Simulation summary

We ran hybrid DFT (HSE06) on the C-F pair ($\mathrm{C_{i}}$–$\mathrm{F_{i}}$) in 4H-SiC (4H polytype, charge -2, spin 1/2, about Cs symmetry, nucleus: Si with 4 C at 1.80 to 1.93 Å and 1 F at 1.91 Å, 1.8 Å from the atom with the most spin, mean of 2 alike) and found that its spin-up minus spin-down electron count in the atom's Voronoi cell is 0.032 electrons, its l = 0 projected spin population in the atom's PAW sphere is 0.004 electrons, its atomic p spin population ρ$_p$ (PAW sphere) is 0.006 electrons and its integrated d spin density inside the atomic PAW sphere is 0.010 electrons.
When the vacancy-H pair ($\mathrm{v_{Si}}$–$\mathrm{H_{i}}$) in diamond cubic Si (charge 0, spin 1/2, about Cs symmetry, nucleus: Si with 4 Si at 2.34 to 2.38 Å, 5.95 Å from the atom with the most spin, mean of 2 alike) is calculated with DD-PBE0 on HSE06 geometries, the spin-up minus spin-down electron count in the atom's Voronoi cell is 0.022 electrons.
We ran r2SCAN on HSE06 geometries on the C-C pair ($\mathrm{C_{Si}}$–$\mathrm{C_{Si}}$) in quartz (SiO$_2$) (P3$_2$21) (charge +1, spin 1/2, about C1 symmetry, nucleus: C with 3 O at 1.20 to 1.34 Å, part of the defect, 2.62 Å from the atom with the most spin) and found that its spin-up minus spin-down electron count in the atom's Voronoi cell is -0.001 electrons.
When Si incorporated on the Hf sublattice in ferroelectric orthorhombic HfO$_2$ (charge +1, spin 1/2, about C1 symmetry, nucleus: Hf with 7 O at 2.00 to 2.72 Å, 2.72 Å from the atom with the most spin) is calculated with DD-PBE0 on HSE06 geometries (remark: the electron may be partly the host's own), the spin-up minus spin-down electron count in the atom's Voronoi cell is -0.002 electrons.
We ran PBEsol on HSE06 geometries on the C-vacancy pair ($\mathrm{C_{Si}}$–$\mathrm{v_{N}}$) in β-Si$_3$N$_4$ (charge -2, spin 1/2, on the N site with 3 Si at a mean 1.74 Å, about C1 symmetry, nucleus: Si with 4 N at 1.73 to 1.76 Å, 2.9 Å from the atom with the most spin) and found that its spin-up minus spin-down electron count in the atom's Voronoi cell is 0.019 electrons.